First-principles data

Calculations on MoRu11 (R32) (+0.5% uniaxial strain along [1-100]) with DFT-PBE yield a density of states within about 0.4 eV of the Fermi level of 0.904 states/eV per atom, an energy relative to the unstrained cell of 0.493 meV/atom and a uniaxial stress, positive in tension of 2.258 GPa.